Calculated properties

Within LAK on r2SCAN geometries, the 28 Zn atoms in amorphous InGaZnO_x (In/Ga/Zn molar ratio 2/1/2) (defect-free, quenched sample 5) (remark: such values missed their lab check; a learned potential made the glass) is found to have a mean abs(C_Q) of Zn-67 over all sites of 21.2 MHz, a site-averaged magnitude of the ⁶⁷Zn NMR quadrupolar coupling C_Q (23 sites with 4 O in the first coordination shell) of 22.6 MHz and a site-averaged magnitude of the ⁶⁷Zn NMR quadrupolar coupling C_Q (5 sites with 5 O in the first coordination shell) of 14.5 MHz.